Simulation summary

YScGe2O7 (C2), -0.8% biaxial strain in the (001) plane by DFT-PBEsol (remark: without LO-TO splitting) → maximum zone-center phonon frequency (no LO-TO splitting) 888 cm^-1
beryllium zinc sulfide BeZn₂S₃ (No. 44) by PET-MAD-S 1.6 (machine-learned potential) (remark: without LO-TO splitting) → maximum zone-center phonon frequency (no LO-TO splitting) 550 cm^-1
cubic BaMoO₃, -1% uniaxial strain along [001] by DFT-PBEsol (remark: without LO-TO splitting) → maximum zone-center phonon frequency (no LO-TO splitting) 591 cm^-1
titanium selenide TiSe (No. 187) by GFN1-xTB (tight binding) (remark: without LO-TO splitting) → maximum zone-center phonon frequency (no LO-TO splitting) 204 cm^-1